First-principles data

| compound | symmetry | method | theoretical bandgap [eV] |
|---|---|---|---|
| ordered Mg0.75Cd0.25S | P-43m, cubic | DD-r2SCANH | 4.74 |